Compound & System & Method & Mean Pt-Pt bond length between it and the surface before the kick [Å] & net atomic charge from Bader analysis of the Pt atom about to be kicked [e] & Average Bader charge on the bonded Pt neighbours prior to recoil [e] \\
\hline
clean Pt(100) & recoil ejection of Pt from the surface, kick along the outward normal to the Pt atom, which has 8 Pt-Pt bonds to the surface and is outermost, 1.23 nm² cell at 0 K & DFT (r2SCAN) & 2.77 & -0.06 & 0.00 \\